Q: What does DFT-r2SCAN give for W on Ga's site in β-Ga2O3 (C2/m) (octahedral Ga site, charge +2, 1 unpaired electron)?
A: The on-site IFC of W (softest axis) is 28.8 eV/Å², the on-site force constant of W along the intermediate principal axis is 34.8 eV/Å² and the largest eigenvalue of the on-site force-constant matrix of W is 42.5 eV/Å².

Q: What does harmonic transition-state theory on RPBE//rev-vdW-DF2 give for the reaction acac* + CH3OH* → Hacac* + CH3O* on Rh(100) (Hacac: acetylacetone (enol), acac: acetylacetonate) (remark: close to its periodic image, so may depend on the cell's size)?
A: The log₁₀(k_−1/s⁻¹), reverse step, per site with θ = 1 for each reacting adsorbate, T = 300 °C is 7.7.

Q: What does HSE06 on r²SCAN geometries give for an O atom (bonded to 1 Ga and 2 Zn; 3.44 Å from the defect) at interstitial H (charge -1; as H on metal; nearest metals Zn at 1.6 Å, Zn at 1.6 Å, Ga at 2.7 Å, Ga at 3.0 Å and Ga at 3.4 Å) in amorphous gallium-zinc oxide (1:1 Ga:Zn) (remark: such values missed their lab check; a learned potential made the glass; usually not the lowest form at this charge; includes a lasting rearrangement of the glass)?
A: The nuclear quadrupole coupling constant C_Q of ¹⁷O is 5.43 MHz.

Task: estimate the r²SCAN+rVV10 result for an Nb self-adatom on Nb(100).
Answer: distance to the closest Nb atom at the energetically most favorable site 2.60 Å, adsorption height at the most stable site, measured from the clean surface's topmost atom 1.55 Å, Bader charge q in the most favorable site -0.33 e and adatom local spin magnetic moment, magnitude, by Hirshfeld analysis at the energetically most favourable site 0.00 μ_B

Q: What does DFT-PBEsol give for a 2-atom Rh cluster on W(110), with half a layer of O in threefold hollows (2×1) (lowest form found, including any reaction with the surface) (remark: the same calculation in r2SCAN+rVV10 missed its lab check; it reacts with the surface, and a lower structure may well be missing)?
A: The cluster binding energy per atom vs. separated adatoms on the surface (positive = bound) is 0.13 eV and the ΔE per atom relative to bulk metal is 0.27 eV.

Q: What does DFT-HSE06 give for F on O's site next to N on O's site in rutile GeO2 (P42/mnm) (charge +1, spin 1/2, about C2v symmetry, nucleus: Ge with 4 O at 1.81 to 1.89 Å, 1 N at 1.89 Å and 1 F at 2.07 Å, 1.89 Å from the atom with the most spin, mean of 2 alike)?
A: The ⁷³Ge quadrupolar coupling constant is 44.6 MHz, the asymmetry of the EFG tensor is 0.61, the net unpaired spin inside the atomic Voronoi polyhedron is -0.008 electrons, the s-orbital spin population in the atom's PAW sphere is -0.007 electrons, the PAW-sphere p spin population of the atom is -0.010 electrons and the d-orbital spin population in the atom's PAW sphere is 0.002 electrons.

Q: What does PW6B95-D3(BJ)//ωB97X-D3(BJ) give for the gas-phase protolysis MoF6 + PH3 → Mo(PH2)F5 + HF (remark: the same calculation in ωB97M-V missed its lab check on activation energies)?
A: The H(TS) − H(separated reactants) at 298 K on the singlet (S = 0) surface is 120.3 kJ/mol.

Task: estimate the HSE06 on r²SCAN geometries result for an O atom (bonded to 2 In and 2 Zn; 3.03 Å from the defect) at an O vacancy (charge 0; the missing O was bonded to 4 Zn; nearest metals Zn at 1.5 Å, Zn at 1.6 Å, Zn at 1.7 Å, Zn at 2.9 Å and Zn at 3.2 Å) in amorphous oxide with a metal composition of In:Ga:Zn = 5:1:6 (remark: such values missed their lab check; a learned potential made the glass).
Answer: nuclear quadrupole coupling constant C_Q of ¹⁷O 3.97 MHz

Task: estimate the ωB97X-D3(BJ) result for the reactant complex of the gas-phase abstraction Mo((CH3)3CN)2(N(CH3)2)2 + H → Mo((CH3)3CN)2(CH3NCH2)(N(CH3)2) + H2 (doublet).
Answer: r(C–H) of the scissile bond 1.11 Å, Mayer bond index of the C-H bond that the reaction cleaves 0.95, interatomic distance for the H-H bond made in the reaction 2.93 Å and bond order (Mayer) of the H-H bond created by the reaction 0.00

Task: estimate the r²SCAN on HSE06 geometries result for a Fe-for-Si substitution (Fe_Si) in zinc-blende CSi (3C polytype, charge +1, spin 1/2, about D2d symmetry, nucleus: Si with 4 C at 1.88 to 1.91 Å, 3.1 Å from the atom with the most spin, mean of 8 alike) (remark: the ground state is unsure; may be spin-contaminated).
Answer: net unpaired spin inside the atomic Voronoi polyhedron 0.002 electrons

Q: What does r²SCAN with semicore states give for an O atom (bonded to 1 In and 3 Zn at 1.86 to 2.09 Å) in amorphous indium-zinc oxide (1:1 In:Zn) (defect-free, quenched sample 6) (remark: such values missed their lab check; a learned potential made the glass)?
A: The nuclear quadrupole coupling constant C_Q of ¹⁷O is 1.36 MHz.

Task: estimate the rev-vdW-DF2 result for SiH3 adsorbed on Si-terminated Mo3Si(110) precovered with 8.9 Cl per nm² (1.35 nm² cell) (remark: the layer rearranges into a higher form than its reference, and a lower one may exist).
Answer: nearest-neighbour distance from adsorbate Si to surface Si 2.39 Å and d(Si–H) in the adsorbate 1.49 Å

Q: What does DFT-r2SCAN give for an O atom (bonded to 1 In, 1 Ga and 2 Zn; 3.94 Å from the defect) at interstitial H (charge -1; as a hydroxyl; nearest metals Zn at 2.5 Å, Zn at 2.6 Å, Ga at 2.7 Å, In at 2.9 Å and Zn at 3.0 Å) in amorphous In-Ga-Zn oxide (In:Ga:Zn = 1:1:2) (remark: such values missed their lab check; a learned potential made the glass; metals trap two of the electrons, and in HSE06 such forms are almost never as stable as charge +1; includes a lasting rearrangement of the glass)?
A: The nuclear quadrupole coupling constant C_Q of ¹⁷O is 3.14 MHz and the asymmetry ηQ of the quadrupole coupling tensor is 0.57.

Task: estimate the r²SCAN-D4//ωB97X-D3(BJ) result for the gas-phase protolysis SiH(N(CH3)2)3 + N2H4 → SiH(N(CH3)2)2(NHNH2) + HN(CH3)2 (remark: the same calculation in ωB97M-V missed its lab check on activation energies).
Answer: H(TS) − H(separated reactants) at 298 K on the singlet (S = 0) surface 88.9 kJ/mol

Q: What does ωB97M-V//r²SCAN+rVV10 give for the reaction Sn* + 4 F* + 3 SiI4(g) → Sn vacancy + SnFI3(g) + 3 SiFI3(g) at a top Sn atom (originally bonded to 6 F) on (001) facet of SnF4 (1.65 nm² cell) (remark: r2SCAN+rVV10 missed its lab check on which materials etch)?
A: The ΔE_rxn per atom removed (overall reaction) is 0.57 eV.

Task: estimate the transition-state theory on RPBE//r²SCAN+rVV10 result for the ligand transfer F* + TiCl4 → Cl* + TiFCl3, which hands Cl to a top Hf atom (originally bonded to 5 F and 3 O; already with 2 Cl in place of as many F; already 2.8 Å from its original site) on fluorinated monoclinic HfO2(-111), with 18.3 F per nm² (1.31 nm² cell) (remark: r2SCAN+rVV10 missed its lab check on barriers; a higher saddle may lie on the way; a lower path may exist; the barrier may be largely the molecule's release from another site; the starting surface has a lower form; the surface is metastable, as it has a lower form).
Answer: log10 of the rate per empty site in s⁻¹ for gas-phase reactant at 1 Torr crossing the barrier at 150 °C -27.0, log10 of the rate per empty site in s⁻¹ for gas-phase reactant at 1 Torr crossing the barrier at 250 °C -21.8 and log10 of the rate per empty site in s⁻¹ for gas-phase reactant at 1 Torr crossing the barrier at 350 °C -18.3

Task: estimate the transition-state theory on RPBE with r²SCAN+rVV10's prefactor result for a Ge monomer on Cu(110) (remark: the same calculation in r2SCAN+rVV10 missed its lab check on barriers).
Answer: k_hop,2 per path, second-easiest direction (T = 25 °C) 2.6e-08 s⁻¹, k_hop,2 per path, second-easiest direction (T = 100 °C) 0.00028 s⁻¹, k_hop,2 per path, second-easiest direction (T = 250 °C) 11 s⁻¹ and k_hop,2 per path, second-easiest direction (T = 400 °C) 3700 s⁻¹

Task: estimate the HSE06 ΔSCF on r²SCAN+rVV10 geometries result for a Ga atom (bonded to 3 C, and to As of the surface) of intact adsorbed GaMe3 on bare (110) face of GaAs (coverage 0.74 per nm²) (remark: not checked against measurements; at best metastable, as a reacted form is lower).
Answer: ΔBE(Ga 2p3/2) relative to Ga bonded to 3 C in GaMe3(g) -2.17 eV

Q: What does RPBE give for the Co monomer on Ta(110) with a quarter of the first-layer atoms replaced by Pt (remark: not checked against measurements; the added element's arrangement is assumed)?
A: The minimum activation energy for surface diffusion by hopping is 0.700 eV and the exchange diffusion barrier with a surface atom is 0.654 eV.

Task: estimate the r²SCAN+rVV10 with PBEsol's Born charges and ε∞ result for rock-salt SrO with 1 Ba for Sr in 16 formula units (stress-free, space group Im-3m, pseudocubic axes a ≤ b ≤ c, single domain at 0 K and fixed strain) (remark: not checked against measurements).
Answer: secant permittivity along c between ±1 MV/cm 18.5, induced polarization along c at 1 MV/cm 1.55 μC cm⁻² and energy storage density at 1 MV/cm along c 0.77 J/cm³

Q: What does optB86b-vdW give for parallel bilayer WSi2N4, AbBcBbA BcCaCcB → AbBcBbA CaAbAaC sliding (under a vertical pressure of 1 GPa, sites lettered from the bottom, anions in capitals) (remark: the same calculation in r2SCAN+rVV10 missed its lab check)?
A: The width of a shear domain wall in the Frenkel–Kontorova model is 6.47 nm.

Q: What does rev-vdW-DF2 give for the reaction MoCp2* → Mo(cyclo[CCHCHCHCH])(Cp)* + H* on Si-terminated Mo5Si3(110)?
A: The transition-state C–H bond length for the bond being broken is 1.65 Å, the magnitude of the TS imaginary frequency with the slab atoms held fixed is 506 1/cm, the net adsorbate charge at the transition state from Bader analysis is -0.14 e and the ΔZPE‡ (forward) is -0.10 eV.

Task: estimate the HSE06 on r²SCAN+rVV10 geometries result for polar orthorhombic (Pca21) HfO2 with Y on 6.25% of the cation sites and Ta on 6.25% of the cation sites ((001) film at -2% biaxial strain, one quasi-random Hf28Y2Ta2O64 cell, uniform polarization reversal with the polar and spacer layers swapping roles) (remark: not checked against measurements).
Answer: energy barrier for polarization reversal 69.2 meV per formula unit

Task: estimate the PBE0-D3(BJ)//ωB97X-D3(BJ) result for the gas-phase ligand exchange Ti(CH3)2Cp2 + AlH3 → TiH(CH3)2Cp + AlH2Cp (remark: not checked against measurements).
Answer: relative enthalpy ΔH of the singlet TS in step 1 of 2 at 298 K (separated reactants as zero) 29.5 kJ/mol

Task: estimate the r²SCAN+rVV10 result for Be-substituted polar orthorhombic Hf0.5Zr0.5O2 with Be on 3.12% of cation sites and 1.56% of the O sites vacant to compensate it (clamped to the polar phase's (001) plane at 0% biaxial strain, in its own lowest orientation, one quasi-random Zr16Hf15BeO63 cell).
Answer: effective coordination number (ECN) of Be 3.0, mean bond length around Be 1.564 Å, effective coordination number (ECN) of Hf 6.7, mean bond length around Hf 2.127 Å, effective coordination number (ECN) of Zr 6.6 and mean bond length around Zr 2.142 Å

Task: estimate the rev-vdW-DF2 result for Ta in place of one Ti atom 4.2 Å below the Si-terminated C49-TiSi2(021) surface (axes a < c < b) (remark: this method missed its lab check on pure metals; the real surface would probably be partly covered by its own adatoms).
Answer: substitution energy of Ta for Ti relative to bulk Ta and bulk Ti 0.54 eV and seg. energy (ref. like site at depth 4.5 Å, negative favors this site) -0.07 eV

Task: estimate the r²SCAN + one-dimensional multiphonon theory with HSE06 coupling result for a pair made of an Al-for-Si substitution and antisite Si on the N sublattice (Al_Si–Si_N) in beta-N4Si3 (on the N site with 3 Si neighbours at a mean 1.73 Å, net spin 0 μB at charge +2 and 1 μB at charge +1) (remark: it has rearranged away from the named sites; one charge is never the lowest (negative U); from an extrapolated curve; other routes probably dominate; such values missed their lab check badly, and real capture can be far faster).
Answer: direct multiphonon electron capture cross-section at 300 K, charge state +2 5.6e-24 cm²

Task: estimate the ωB97M-V/SMD//B3LYP-D4 result for the first intermediate in the aqueous cleavage of the Si-H bond of SiH2(NH2)-H (a cluster model of hydrogen-rich nitride or polysilazane) by OH⁻ (3 further explicit waters, etchant at 1 mol/L, associative path; at this point: adduct).
Answer: Wiberg bond index of the Si–H bond to the leaving group 0.78, IAO charge on the central Si atom 0.98 e, leaving H atom charge (IAO) -0.31 e and Wiberg bond index of the newly formed Si–O bond 0.39

Q: What does r²SCAN+rVV10//rev-vdW-DF2 give for the formation of SiH2N(CH3)2* and H* from SiH3N(CH3)2* on the Co/Si-terminated CoSi(100) slab with Co preadsorbed at an areal density of 20.5 nm⁻² (1.17 nm² cell) (remark: the same calculation in rev-vdW-DF2 missed its lab check on clean surfaces' barriers; the energy of spin polarization is rev-vdW-DF2's; the slab's lower magnetic state isn't used; a reactant or product has no intact minimum)?
A: The ETS − E(gas-phase reactant) is -2.59 eV.

Task: estimate the DFT-HSE06 result for a Si dangling bond (backed by three Si, a centre of the Pb family) with added F near the interface of SiO2 on (001)-oriented Si (structure model 2) (1.3 Å into the Si from interface 2) (remark: one site in one model; the site was built around H, so may be tight; a lower structure may be missing; not checked against measurements).
Answer: energy of passivation with F2 molecules as the source or sink of atoms (EF midway between the Si VBM and CBM, negative if exothermic) -4.61 eV and passivation energy with HF, releasing 1/2 H2 (negative if exothermic, Fermi level at Si midgap) -1.70 eV

Task: estimate the r²SCAN+rVV10 result for one Se atom on free-standing graphene with a two-atom vacancy (at the transition state for passing through) (remark: bonds of the sheet break open).
Answer: net magnetic moment 0.00 μ_B

Task: estimate the r²SCAN-D4/SMD//B3LYP-D4 result for the H3PO4-assisted attack of water on SiF3-OAl(OH)2(H2O) (a cluster representing aluminum silicate) that breaks the Si–O bond in aqueous solution (3 further explicit waters, etchant at 1 mol/L, associative path) (remark: this method missed its lab check; in ωB97M-V/SMD it lies below a neighboring minimum, so is no barrier from that side; includes the metal's uptake of water; the metal may hold too few waters; forms with a further bridge, which can be much lower, were left out).
Answer: free energy of the third activated complex (H transfer) relative to the sum of the individual reactant free energies at 25 °C -42.8 kJ/mol